First-principles data

1. Ti5CrN6 (C2/m), (010) surface, 4.4 Å film: hybrid DFT (HSE06) (remark: not the ground state; doubtful) WF 3.33 eV
2. monoclinic Co2PtNi3Al6(100) slab (P2/m), film thickness 6.1 Å: DFT (r2SCAN) WF 4.70 eV
3. tetragonal V4N3(100) slab (I4/mmm), film thickness 8.1 Å: DFT-PBEsol WF 3.60 eV
4. tetragonal Mn2Ge(001) slab (I4/mmm), film thickness 12.3 Å: v2-sregTM WF 4.26 eV
5. Sc4Pt2Ag (R-3m), (10-11) surface, 11.8 Å film: DFT (r2SCAN) WF 3.16 eV
6. hexagonal MnMoP2(11-20) slab (P6_3/mmc), film thickness 6.4 Å: DFT-PBEsol WF 4.71 eV
7. tetragonal ZrRhCuSi2(100) slab (I-4m2), film thickness 7.5 Å: SG4 WF 4.35 eV
8. tetragonal Au2Sn(101) slab (I4/mmm), film thickness 13.6 Å: r2SCAN+SOC WF 4.41 eV
9. NbRh, film, in (101) orientation,, ~11 Å thick: optB86b-vdW WF 4.48 eV
10. tetragonal Ta8Cr(110) slab (I4/mmm), film thickness 20.6 Å: DFT-PBEsol WF 4.86 eV
11. orthorhombic ScAgTe2O8(010) slab (Cmmm), film thickness 10.7 Å: DFT-PBEsol WF 5.85 eV
12. tetragonal ordered RuGe0.5Sn0.5(110) slab (P4/mmm), film thickness 8.7 Å: rVV10 WF 4.81 eV
13. tetragonal ScHfZnIn(110) slab (P4mm), film thickness 8.9 Å: vdW-DF3-opt1 WF 3.90 eV
14. tetragonal Sr2AlO4(001) slab (I4/mmm), film thickness 12.4 Å: DFT-PBEsol WF 4.24 eV
15. monoclinic Ru2O5(100) slab (C2/m), film thickness 7.7 Å: DFT (r2SCAN) WF 5.66 eV
16. Ir2AuSi2 (I4/mmm), (101) surface, 3.5 Å film: DFT-PBEsol (remark: doubtful) WF 4.57 eV